First-principles data

At the HSE06 hybrid DFT level, Re on Ti's site in tetragonal SrTiO3 (I4/mcm) (charge 0, spin 3/2, about C4h symmetry, nucleus: O with 2 Ti at 1.93 to 1.98 Å and 3 Sr at 2.75 to 2.76 Å, 4.38 Å from the atom with the most spin, mean of 24 alike) (remark: some of the distortion may be the host's own) shows a ¹⁷O A_iso of -0.10 MHz, a ¹⁷O dipolar hyperfine coupling T (A∥ = a_iso + 2T) of -0.20 MHz, a ¹⁷O NQCC of -1.15 MHz, a η of 0.04 and a spin-up minus spin-down electron count in the atom's Voronoi cell of 0.003 electrons. At the r2SCAN on HSE06 geometries level, a complex of an Y-on-Zr substitution and an O vacancy defect in zircon-type ZrSiO4 (charge 0, spin 1/2, about Cs symmetry, nucleus: O with 1 Si at 1.62 Å, 1 Zr at 2.12 Å and 1 Y at 2.34 Å, 3.53 Å from the atom with the most spin, mean of 2 alike) (remark: this charge is never the stable one; in a test radical the isotropic part was over 25% off the all-electron value) shows a ¹⁷O A_iso of -4.79 MHz and a ¹⁷O dipolar hyperfine coupling T (A∥ = a_iso + 2T) of -2.03 MHz. At the PBEsol on HSE06 geometries level, a Zn-on-Hf substitution in HfSiO4 (I41/amd) (charge -1, spin 1/2, about Cs symmetry, nucleus: O with 1 Si at 1.61 Å and 2 Hf at 2.12 to 2.25 Å, 2.67 Å from the atom with the most spin, mean of 2 alike) (remark: this charge is never the stable one) shows a ¹⁷O A_iso of 0.00 MHz, a ¹⁷O dipolar hyperfine coupling T (A∥ = a_iso + 2T) of -5.45 MHz, a ¹⁷O NQCC of -2.06 MHz and a spin-up minus spin-down electron count in the atom's Voronoi cell of 0.033 electrons. According to DD-PBE0 on HSE06 geometries, a complex of a Cl-on-O substitution and a Ga-on-Al substitution in corundum (Al2O3) (charge 0, spin 1/2, about C1 symmetry, nucleus: O with 3 Al at 1.81 to 1.93 Å and 1 Ga at 1.90 Å, 1.9 Å from the atom with the most spin) (remark: this charge is never the stable one) has a ¹⁷O A_iso of -159 MHz, a ¹⁷O dipolar hyperfine coupling T (A∥ = a_iso + 2T) of -19.6 MHz, a ¹⁷O NQCC of 1.58 MHz and a spin-up minus spin-down electron count in the atom's Voronoi cell of 0.118 electrons. At the HSE06 hybrid DFT level, a complex of a F-on-O substitution and a Nb-on-Zr substitution in baddeleyite (ZrO2) (charge +1, spin 1/2, on the O site with 3 Zr at a mean 2.09 Å, about C1 symmetry, nucleus: O with 1 Nb at 2.08 Å and 3 Zr at 2.19 to 2.29 Å, 2.08 Å from the atom with the most spin) shows a ¹⁷O A_iso of 2.22 MHz, a ¹⁷O dipolar hyperfine coupling T (A∥ = a_iso + 2T) of -4.08 MHz, a ¹⁷O NQCC of -1.69 MHz, a η of 0.72, a spin-up minus spin-down electron count in the atom's Voronoi cell of 0.030 electrons and a p-orbital spin population in the atom's PAW sphere of 0.008 electrons. According to r2SCAN on HSE06 geometries, Lu on Hf's site next to Sn on Hf's site in monoclinic HfO2 (P21/c) (charge 0, spin 1/2, about C1 symmetry, nucleus: O with 1 Sn at 2.01 Å, 1 Hf at 2.10 Å, 1 O at 2.24 Å and 1 Lu at 2.39 Å, 2.24 Å from the atom with the most spin) (remark: in a test radical the isotropic part was over 25% off the all-electron value) has a ¹⁷O A_iso of -56.6 MHz and a ¹⁷O dipolar hyperfine coupling T (A∥ = a_iso + 2T) of -58.1 MHz. At the HSE06 hybrid DFT level, a complex of a Sr-on-Hf substitution and a Ta-on-Hf substitution in HfZrO4 (Pc) (polar orthorhombic phase, Hf and Zr in alternate (001) planes, charge -2, spin 1/2, about C1 symmetry, nucleus: O with 2 Zr at 2.09 to 2.12 Å, 1 Ta at 2.14 Å and 1 Sr at 2.33 Å, 2.14 Å from the atom with the most spin) shows a ¹⁷O A_iso of 1.63 MHz, a ¹⁷O dipolar hyperfine coupling T (A∥ = a_iso + 2T) of -3.62 MHz, a ¹⁷O NQCC of 2.30 MHz, a η of 0.12, a spin-up minus spin-down electron count in the atom's Voronoi cell of 0.038 electrons and a p-orbital spin population in the atom's PAW sphere of 0.007 electrons. According to HSE06 hybrid DFT, a complex of a Mg-on-Ti substitution and an O vacancy defect in rutile TiO2 (P42/mnm) (charge +1, spin 1/2, about C1 symmetry, nucleus: O with 3 Ti at 1.92 to 2.10 Å, 2.59 Å from the atom with the most spin) (remark: this charge is never the stable one) has a ¹⁷O A_iso of -11.1 MHz, a ¹⁷O dipolar hyperfine coupling T (A∥ = a_iso + 2T) of -9.06 MHz, a spin-up minus spin-down electron count in the atom's Voronoi cell of 0.051 electrons, an integrated s spin density inside the atomic PAW sphere of 0.002 electrons and a p-orbital spin population in the atom's PAW sphere of 0.047 electrons.